Computed values

DFT-HSE06 gives Ti incorporated on the Al sublattice in InAl₇N₈ (indium aluminum nitride) (Cm) (ordered alloy, Wyckoff position 4b, coordinated by 4 N at an average distance of 1.90 Å) a distance from the Ti atom to its nearest neighbour, N (charge +1) of 1.90 Å, a displacement of the Ti atom from the lattice site (charge +1) of 0.03 Å, a distance from the Ti atom to its nearest neighbour, N (charge 0) of 1.98 Å and a displacement of the Ti atom from the lattice site (charge 0) of 0.08 Å.